Calculated properties

Q: What does optB86b-vdW give for Li2OsFeN6 (space group R-3) (at 8 GPa)?
A: The average DOS within approximately ±0.2 eV of the Fermi level is 0.618 states/eV per atom, the spin polarisation in the vicinity of the Fermi level is 9.70 % and the largest atomic spin magnetic moment is 0.337 μB.